{"formula": "LiO", "sg": "P63/mmc", "case": "started as wurtzite", "xc": "TM", "volume [A^3/atom]": 9.3}
{"formula": "Co2PtPd", "sg": "P4/mmm", "case": "spins alternating (100) planes", "xc": "DFT-HSE06", "calculated band gap [eV]": 0.00}
{"formula": "orthorhombic Ag₂BiAsSe₄", "sg": "Imma", "xc": "N12", "DOS near E_F (about ±0.4 eV) [states/eV per atom]": 0.140}
{"formula": "triclinic In₃Ga₃NP₄As", "sg": "P1", "xc": "DFT-PBEsol", "calculated band gap [eV]": 0.28}
{"formula": "PtCu5In4", "sg": "P3m1", "xc": "WC", "remark": "doubtful", "DOS near E_F (about ±0.2 eV) [states/eV per atom]": 0.415}
{"formula": "orthorhombic In₈C₄S₂TeSe", "sg": "Imm2", "xc": "DFT-r2SCAN", "E_f [eV atom⁻¹]": 0.36}
{"formula": "tetragonal Cu₅Zn₄Ga", "sg": "P4/mmm", "case": "on the lattice of Cu5Zn4Sn", "xc": "DFT-r2SCAN", "calculated band gap [eV]": 0.00}
{"formula": "La3RhZn3Sn2", "sg": "P-62m", "xc": "PET-MAD-S 1.6 (machine-learned potential)", "lowest zone-center optical phonon frequency (negative if imaginary) [cm⁻¹]": 63.33}
{"formula": "monoclinic Ga₃B₂As₄Sb", "sg": "Cm", "xc": "r2SCAN+rVV10", "calculated direct gap E_g,dir [eV]": 0.823}
{"formula": "hexagonal ZnSnSSe", "sg": "P6₃mc", "case": "+0.5% biaxial strain in the (0001) plane", "xc": "rev-vdW-DF2", "reciprocal of the direction-averaged inverse hole effective mass [mₑ]": 0.572, "energy difference ΔE with respect to the unstrained lattice [meV/atom]": 0.260, "direction-averaged in-plane stress σ_ip (positive for tension) [GPa]": 0.405}
{"formula": "tetragonal Ni₅Au", "sg": "P4/mmm", "xc": "DFT-r2SCAN", "bulk modulus [GPa]": 200}
{"formula": "orthorhombic HfFe₂O", "sg": "Cmmm", "case": "spins parallel", "xc": "DFT-PBEsol", "largest local magnetic moment (spin contribution) [μB]": 2.609, "DOS near E_F (about ±0.4 eV) [states/eV per atom]": 0.706, "near-E_F spin polarization [%]": -32.03}